* OsV2 (space group P-3m1, trigonal): r2SCAN average volume per atom 13.3 A^3/atom
* Al3Fe6SiV2 (space group Cmmm, orthorhombic): r2SCAN formation energy per atom -0.27 eV atom⁻¹
* Au4Ge4Bi3Sb (space group P3m1): r2SCAN mass density 10.93 g/cc, ⟨dNN⟩ 2.697 angstrom, unit-cell parameter a 8.038 angstrom, unit cell dimension c 4.961 angstrom, mean interatomic distance between bismuth and its 6 nearest neighbouring atoms 3.006 angstrom, mean interatomic distance between antimony and its 6 nearest neighbouring atoms 2.945 angstrom
* TaTi3 (space group I4/mmm, tetragonal): PBEsol+DMFT largest paramagnetic-state d-shell local moment at long times 0.224 Bohr magnetons, largest instantaneous d-electron local moment 1.654 Bohr magnetons, m*/m_band 1.202
* CNNbZr (space group R3m, rhombohedral): PBEsol ρ(300 K) 21.5 micro-ohm cm
* Cu2Li2S4Ti (space group I-42m, tetragonal): r2SCAN mass density 3.088 g/cc, ⟨dNN⟩ 2.316 angstrom, unit-cell parameter a 5.502 angstrom, unit cell dimension c 11.27 angstrom, Li-site bond length averaged over the 4 nearest neighbours 2.477 angstrom
* Zr2PdCu (space group P4/mmm): PBEsol DOS within ~0.2 eV of EF 1.066 states/eV per atom, mean carrier speed at the Fermi energy 3.438 10⁵ m/s, shear modulus (VRH average) 26.91 GPa, Hill-averaged Young's modulus 75.96 GPa, single-crystal elastic constant C11 165.1 GPa, single-crystal elastic constant C12 142.7 GPa
* fluorite-type PtSn2 (space group Fm-3m, cubic), (111) biaxial strain, ε = -1%: HSE06 lowest ω_opt(Γ) (< 0 if imaginary) 126.5 cm^-1